Simulation summary

GaHf12In3 (P4/mmm, No. 123), Zr at the Hf position (Zr_Hf) (site 1 of 5), substituted fraction x = 1/24 by GGA-PBEsol => density of states within about 0.4 eV of the Fermi level 0.799 states/eV per atom
stannite copper zinc germanium selenide (I-42m, No. 121), P at the Se position (P_Se), substituted fraction x = 1/16 by r2SCAN meta-GGA => substitution energy 0.72 eV